Simulation summary

DFT (LDA) gives layered hexagonal (held flat) GaN with Sr on 4.17% of the cation sites and Ge on 4.17% of the cation sites (stress-free, one quasi-random Ga44Sr2Ge2N48 cell) (remark: not checked against measurements) a ΔE relative to wurtzite of 469.1 meV per formula unit. a mean-field microkinetic model on r2SCAN+rVV10//rev-vdW-DF2 (worse than guessing on published processes) gives thermal ALD of Pt on Pt(111) from Pt(CH3)3Cp, then chd (doses: 10 Pa for 2 s then 100 Pa for 10 s, with 5 s purges, chd: 1,3-cyclohexadiene) (remark: this model missed its lab check; the precursor already loosens a ligand as it lands; the model has no sink for the precursor's carbon, so any that stays limits growth; self-limited growth) a net Pt deposition per ALD cycle at 100 °C of 1.2 atoms/nm².